| Compound | Symmetry | System | Theory | Remark | Result |
|---|---|---|---|---|---|
| IrPdSi4 | R-3m | at 2 gigapascals | r2SCAN+rVV10 | - | computed energy gap 0.00 eV |
| Ba2ZrTiO6 | P4/mmm | at 8 gigapascals | PBE | - | volume 13.4 Å³/atom |
| SnGe7Pb4 | P3m1 | - | LDA | doubtful: it includes the strain energy of another functional's geometry | heat of formation 0.26 eV per atom |
| PdTe2 (palladium ditelluride) | Pa-3 | at 3 gigapascals | PBE | without LO-TO splitting | highest optical phonon frequency at Γ 181 cm^-1 |
| Bi2SeS2 | - | two-dimensional crystal | HSE06 | - | E_vac − E_VBM 5.54 eV |
| Hf4N4Cl3Br | - | sheet | HSE06 | - | computed energy gap 3.26 eV |
| In2CN | R-3m | - | LDA | without LO-TO splitting | highest optical phonon frequency at Γ 509 cm^-1 |
| SnGeSi2O8 | Pm | (001) biaxial strain, ε∥ = +1.5%, ε⊥ = 0 | r2SCAN+D3(BJ)-ATM | - | electron effective mass 0.33 m₀ |
| PbSnSeTe | R3m | - | r2SCAN | doubtful: it includes the strain energy of another functional's geometry | heat of formation -0.46 eV per atom |
| NaBiZr2O6 | Fm-3m | - | MACE-MPA-0 (machine-learned potential) | - | Hill-averaged shear modulus GH 62.17 GPa; Hill Young's modulus EH 165.4 GPa; C11 307.3 GPa; C12 89.47 GPa; C44 41.92 GPa; isotropic Poisson ratio (VRH) 0.330 |
| Mn2SeTe | P-6m2 | -1.2% biaxial strain in the (0001) plane | PBE | - | a-axis length 3.874 Å; cell length c 6.397 Å; theoretical density 6.321 g cm⁻³; mean NN distance 2.717 Å; minimum first-shell coordination distance d_min of Te 2.819 Å; distance from Te to its farthest first-shell neighbor 2.819 Å |
| GaAlAsSb | P3m1 | - | PBE | - | volume 26.7 Å³/atom |